DFT results

Formula & Case & Theory & Remark & Energy of the 0/-1 transition level relative to the valence-band edge of Al₀.₂₅Ga₀.₇₅N [eV] \\
\hline
N dangling bond (backed by two Si) with added F near the interface of Si₃N₄ on the polar faces of Al₀.₂₅Ga₀.₇₅N & a-Si₃N₄/Al₀.₂₅Ga₀.₇₅N(0001̄) N-face, interface 2, 1.8 Å into the a-Si₃N₄ & TASK & one site in one model; one charge is only metastable; a lower structure may be missing; a nearby site is lower; a lower state of another sort isn't counted; the same calculation in HSE06 missed its lab check & 3.84 \\
interstitial H near the Al₂O₃/Al₀.₂₅Ga₀.₇₅N(0001) interface & 4.6 Å into amorphous Al₂O₃ from interface 2, N face (0001̄) of Al₀.₂₅Ga₀.₇₅N against Al₂O₃, bonded to 1 O at charge +1 and to 1 Al at charge -1 & HISS & one site in one model; a metastable level in HSE06; the same calculation in HSE06 missed its lab check & 1.86 \\